Computed values

Crystal	Space group	Functional	Result
Tl3WF7	R3m	r2SCAN+U	in-plane (ab) hole effective mass 1.5 m0; hole effective mass along c 3.3 m0
LiMn6P4	P-6m2	r²SCAN	cell volume per atom 13 Å^3/atom